{"compound": "a-Si3N4 with 4.3 NH2/nm² and 4.3 NH/nm²", "system": "reaction N-H* + TiI4 → N-TiI3* + HI, surface cell area 1.16 nm², p = 10 Pa", "method": "transition-state theory on HSE06-D3(BJ)//r²SCAN+rVV10", "remark": "r2SCAN+rVV10 missed its lab check on sticking probabilities; its edge-sharing tetrahedra may be unusually reactive; one patch of a glass that a learned potential made; other bonds change too; the adsorbed by-product has given its proton to another atom; the slab has a lower form", "log10 of the net turnover frequency in s⁻¹ at 150 °C, neglecting competing reactions": 4.0, "log10 of the net turnover frequency in s⁻¹ at 250 °C, neglecting competing reactions": 4.0, "log10 of the net turnover frequency in s⁻¹ at 350 °C, neglecting competing reactions": 4.0, "log10 of the net turnover frequency in s⁻¹ at 450 °C, neglecting competing reactions": 3.9}
{"compound": "bare Ru(0001) surface", "system": "reaction Hf(NMe2)4 → C8H23HfN4* + H* (by C-H scission; Hf(NMe2)4 = tetrakis(dimethylamido)hafnium) at a full inhibitor layer of acetic acid (bound by AcOH → C2H3O2* + ½ H2; 7.6 per nm²), surface cell area 1.57 nm², p = 10 Pa", "method": "transition-state theory on rev-vdW-DF2//r²SCAN+rVV10", "remark": "not checked against measurements; a higher saddle may lie on the way; a product has no bond to the surface, and might desorb; assumes that the H is carried off; the inhibitors move aside, over an unknown barrier; with estimated vibrations", "log10 of the net turnover frequency in s⁻¹ at 150 °C, neglecting competing reactions": -35.1, "log10 of the net turnover frequency in s⁻¹ at 250 °C, neglecting competing reactions": -29.7, "log10 of the net turnover frequency in s⁻¹ at 350 °C, neglecting competing reactions": -26.0}
{"compound": "amorphous SiO2 surface with an OH density of 4.1 nm⁻²", "system": "reaction [C2H3O2]* + Mo(PhEt)2 → [C2H3O2]Mo(PhEt)* + PhEt (Mo(PhEt)2 = bis(ethylbenzene)molybdenum) at a full inhibitor layer of acetic acid (bound by AcOH + OH* → C2H3O2* + H2O; 3.4 per nm²), surface cell area 1.45 nm², p = 10 Pa", "method": "transition-state theory on HSE06-D3(BJ)//r²SCAN+rVV10", "remark": "not checked against measurements; from a constrained structure, not a true saddle; one patch of a glass that a learned potential made; the separated products may be too high; the slab has a lower form; with estimated vibrations", "log10 of the net turnover frequency in s⁻¹ at 150 °C, neglecting competing reactions": -21.5, "log10 of the net turnover frequency in s⁻¹ at 250 °C, neglecting competing reactions": -17.7, "log10 of the net turnover frequency in s⁻¹ at 350 °C, neglecting competing reactions": -15.2}
{"compound": "amorphous HfO2 surface with an OH density of 6.7 nm⁻²", "system": "reaction C3H9Si* + H2O → C3H10OSi + H* at a full inhibitor layer of (dimethylamino)trimethylsilane (bound by SiMe3(NMe2) + H* → SiC3H9* + C2H7N; 2.5 per nm²), surface cell area 1.19 nm², p = 10 Pa", "method": "transition-state theory on ωB97M-V//r²SCAN+rVV10", "remark": "r2SCAN+rVV10 missed its lab check on layers' densities and losses; a higher saddle may lie on the way; one patch of a glass that a learned potential made; with estimated vibrations", "log10 of the net turnover frequency in s⁻¹ at 150 °C, neglecting competing reactions": -11.1, "log10 of the net turnover frequency in s⁻¹ at 250 °C, neglecting competing reactions": -8.9, "log10 of the net turnover frequency in s⁻¹ at 350 °C, neglecting competing reactions": -7.4, "log10 of the net turnover frequency in s⁻¹ at 450 °C, neglecting competing reactions": -6.3}
{"compound": "bare W(110) surface", "system": "reaction [C3H7O]* + HfCp(NMe2)3 → NMe2* + [C3H7O]Hf(C5H5)(NMe2)2 (HfCp(NMe2)3 = (cyclopentadienyl)tris(dimethylamido)hafnium) at a full inhibitor layer of isopropanol (bound by iPrOH → C3H7O* + ½ H2; 4.0 per nm²), less one molecule per cell,, surface cell area 1.48 nm², p = 10 Pa", "method": "transition-state theory on optB88-vdW//r²SCAN+rVV10", "remark": "not checked against measurements; from a constrained structure, not a true saddle; the top may be a constrained point on the way into the layer; with estimated vibrations", "log10 of the net turnover frequency in s⁻¹ at 150 °C, neglecting competing reactions": -8.9, "log10 of the net turnover frequency in s⁻¹ at 250 °C, neglecting competing reactions": -8.5, "log10 of the net turnover frequency in s⁻¹ at 350 °C, neglecting competing reactions": -8.3}
{"compound": "amorphous Al2O3 surface with an OH density of 7.2 nm⁻²", "system": "reaction MoCl5 → MoCl4* + Cl* at a full inhibitor layer of methanesulfonic acid (bound by MeSO3H + OH* → CH3SO3* + H2O; 3.6 per nm²), less one molecule per cell,, surface cell area 1.11 nm², p = 10 Pa", "method": "transition-state theory on r²SCAN+rVV10", "remark": "not checked against measurements; an unconfirmed saddle; one patch of a glass that a learned potential made; the product can fall back, so it assumes a further step that takes 1 s; the slab has a lower form; with estimated vibrations", "log10 of the net turnover frequency in s⁻¹ at 250 °C, neglecting competing reactions": -0.9, "log10 of the net turnover frequency in s⁻¹ at 400 °C, neglecting competing reactions": -3.8, "log10 of the net turnover frequency in s⁻¹ at 550 °C, neglecting competing reactions": -5.6}
{"compound": "bare TiN(100)", "system": "reaction Ru(tmm)(CO)3 → Ru(tmm)(CO)2* + CO* (Ru(tmm)(CO)3 = tricarbonyl(trimethylenemethane)ruthenium) at a full inhibitor layer of benzenethiol (bound by PhSH → C6H5S* + ½ H2; 2.8 per nm²), less one molecule per cell,, 1.78 nm² cell, gas at 10 Pa", "method": "transition-state theory on rev-vdW-DF2//r²SCAN+rVV10", "remark": "not checked against measurements; a spectator ligand has slipped on or left its metal; an unconfirmed saddle; its electronic state is in doubt; the product can fall back, so it assumes a further step that takes 1 s; with estimated vibrations", "log10 of the net turnover frequency in s⁻¹ at 150 °C, neglecting competing reactions": -9.3, "log10 of the net turnover frequency in s⁻¹ at 250 °C, neglecting competing reactions": -8.1, "log10 of the net turnover frequency in s⁻¹ at 350 °C, neglecting competing reactions": -8.4}
{"compound": "bare Mo(110) surface", "system": "reaction [C6H6N]* + MoOCl4 → Cl* + [C6H6N]MoOCl3* at a full inhibitor layer of aniline (bound by aniline → C6H6N* + ½ H2; 2.6 per nm²), surface cell area 1.54 nm², p = 10 Pa", "method": "transition-state theory on rev-vdW-DF2//r²SCAN+rVV10", "remark": "not checked against measurements; each molecule is taken to wait as the bound ion; the adsorbed precursor is ionized, so this holds only at about one per cell; the product can fall back, so it assumes a further step that takes 1 s; with estimated vibrations", "log10 of the net turnover frequency in s⁻¹ at 250 °C, neglecting competing reactions": -10.9, "log10 of the net turnover frequency in s⁻¹ at 400 °C, neglecting competing reactions": -8.7, "log10 of the net turnover frequency in s⁻¹ at 550 °C, neglecting competing reactions": -7.5}
{"compound": "bare Cu(111)", "system": "reaction [C5H4N]* + Hf(NMe2)4 → NMe2* + [C5H4N]Hf(NMe2)3* (Hf(NMe2)4 = tetrakis(dimethylamido)hafnium) at a full inhibitor layer of pyridine (bound by pyridine → C5H4N* + ½ H2; 4.7 per nm²), 1.48 nm² cell, gas at 10 Pa", "method": "transition-state theory on rev-vdW-DF2//r²SCAN+rVV10", "remark": "not checked against measurements; a surface atom is drawn up, over an unknown barrier; from a constrained structure, not a true saddle; the final products' energy is unknown; with estimated vibrations", "log10 of the net turnover frequency in s⁻¹ at 150 °C, neglecting competing reactions": -33.1, "log10 of the net turnover frequency in s⁻¹ at 250 °C, neglecting competing reactions": -27.8, "log10 of the net turnover frequency in s⁻¹ at 350 °C, neglecting competing reactions": -24.2}
{"compound": "amorphous TiO2 surface with an OH density of 4.1 nm⁻²", "system": "reaction MoCl5 → MoCl4* + Cl* at a full inhibitor layer of butanethiol (bound by BuSH + OH* → C4H9S* + H2O; 2.7 per nm²), surface cell area 1.46 nm², p = 10 Pa", "method": "transition-state theory on rev-vdW-DF2//r²SCAN+rVV10", "remark": "not checked against measurements; from a constrained structure, not a true saddle; one patch of a glass that a learned potential made; the product can fall back, so it assumes a further step that takes 1 s; with estimated vibrations", "log10 of the net turnover frequency in s⁻¹ at 250 °C, neglecting competing reactions": -7.5, "log10 of the net turnover frequency in s⁻¹ at 400 °C, neglecting competing reactions": -9.0, "log10 of the net turnover frequency in s⁻¹ at 550 °C, neglecting competing reactions": -9.9}